First-principles data

Crystal & Space group & System & Functional & Remark & Result \\
\hline
trigonal KLiSO$_{4}$ & - & - & HSE06 hybrid DFT & - & theoretical widest gap near the Fermi level 7.191 eV; theoretical gap between filled and empty levels 7.191 eV \\
Ni3ZnO7 & R-3 & N substituting for O (next to 3 Ni), 1 in 28 & HSE06 hybrid DFT & - & lattice constant a 7.356 Å; lattice constant c 14.26 Å; mean distance from the doped site to its 3 nearest neighbours 1.822 Å; change in volume per atom 0.241 % \\
La2CuAl6Si4 & R-3m & Sr substituting for La, 1 in 8 & DFT (PBEsol) & - & density of states within about 0.4 eV of the Fermi level 0.284 states/eV per atom \\
Zn$_{7}$S$_{2}$Te$_{5}$ & R3m & - & SevenNet-l3i5 (machine-learned potential) & - & formation energy -0.52 eV/atom \\
In$_{4}$Al$_{2}$P$_{3}$As$_{3}$ & Pmm2 & substitutional sulfur impurity at the phosphorus site (SP) (site 2 of 3), substituted fraction x = 1/6 & HSE06 hybrid DFT & doubtful: it includes the strain energy of another functional's geometry & substitution energy 0.61 eV \\
Pd$_{8}$InSn$_{2}$ & Immm & neutral vacant palladium site (VPd) (next to 1 In, 7 Pd and 3 Sn), relative to the pure elements, supercell of 33 atoms & HSE06 hybrid DFT & doubtful: it includes the strain energy of another functional's geometry & formation energy 1.49 eV \\
Nb$_{3}$Ag$_{2}$ (110) & I4/mmm & 4.7 Å thick & DFT (PBEsol) & - & density of states within about 0.2 eV of the Fermi level 0.959 states/eV per atom \\
Ba$_{2}$PdSe (11$\bar{2}$0) & R$\bar{3}$m & 9.1 Å thick & DFT (PBEsol) & - & theoretical smallest direct gap 0.727 eV \\